Simulation summary

alpha-Al2O3 in R-3c, pair made of Y replacing Al and Ga replacing Al, charge +1, spin 1/2, about C1 symmetry, nucleus: O with 2 Al at 1.86 to 1.94 Å, 1 Ga at 1.94 Å and 1 Y at 2.13 Å, 2.32 Å from the atom with the most spin by r2SCAN on HSE06 geometries -> eQV_zz/h at the ¹⁷O nucleus 2.42 MHz, Voronoi spin population of the atom 0.144 electrons
m-HfO2, pair made of Si replacing Hf and Al replacing Hf, charge 0, spin 1/2, about C1 symmetry, nucleus: O with 1 O at 2.13 Å and 3 Hf at 2.14 to 2.20 Å, with the most spin by r2SCAN on HSE06 geometries (remark: a lower, rearranged state exists) -> eQV_zz/h at the ¹⁷O nucleus -7.53 MHz, Voronoi spin population of the atom 0.543 electrons
hafnon (HfSiO4), pair made of Ti replacing Hf and N replacing O, charge 0, spin 1/2, about Cs symmetry, nucleus: O with 1 Si at 1.64 Å, 1 Ti at 2.02 Å and 1 Hf at 2.30 Å, 2.91 Å from the atom with the most spin, mean of 2 alike by r2SCAN on HSE06 geometries -> eQV_zz/h at the ¹⁷O nucleus -3.18 MHz, Voronoi spin population of the atom 0.017 electrons
monoclinic ZrO2 in P21/c, Ni on Zr's site, charge 0, spin 1, about C1 symmetry, nucleus: O with 3 Zr at 2.03 to 2.18 Å, 4.52 Å from the atom with the most spin by r2SCAN on HSE06 geometries (remark: a lower, rearranged state exists) -> eQV_zz/h at the ¹⁷O nucleus -1.11 MHz, Voronoi spin population of the atom 0.038 electrons
ZrSiO4 in I41/amd, F on O's site next to interstitial H, charge -1, spin 1/2, about C1 symmetry, nucleus: O with 1 Si at 1.61 Å and 2 Zr at 2.19 Å, 2.19 Å from the atom with the most spin, the lower in isotropic coupling's size of 2 such by PBEsol on HSE06 geometries (remark: the sign means little, as η is near 1) -> eQV_zz/h at the ¹⁷O nucleus -2.53 MHz
HfZrO4 in Pc, pair made of the O vacancy and Ta replacing Hf, polar orthorhombic phase, Hf and Zr in alternate (001) planes, charge -2, spin 1/2, on the O site with 1 Hf and 2 Zr at a mean 2.11 Å, about C1 symmetry, nucleus: O with 1 Hf at 2.05 Å, 1 Ta at 2.12 Å and 1 Zr at 2.15 Å, 2.12 Å from the atom with the most spin by HSE06 hybrid DFT (remark: the sign means little, as η is near 1) -> eQV_zz/h at the ¹⁷O nucleus -2.06 MHz, quadrupole asymmetry parameter 0.94